rev-vdW-DF2 gives the splitting of surface-bound HCOOH into surface-bound HCOO and H on the iridium (111) surface already carrying 1.2 ethylcyclopentadienyl ligands per square nanometer (1.61 nm² cell) a dTS(O-H), breaking bond of 1.40 Å, an imaginary frequency of the transition state (magnitude, rigid slab) of 443 cm^-1, a Bader charge on the adsorbate in the transition state (net) of -0.31 e and a zero-point energy contribution to the forward activation barrier of -0.15 eV.